Computed values

gaseous Sb(iPr)Cl, name: chloro(isopropyl)antimony
functional: ωB97M-V//ωB97X-D3(BJ)
remark: not checked against measurements
adiabatic electron affinity: 1.47 eV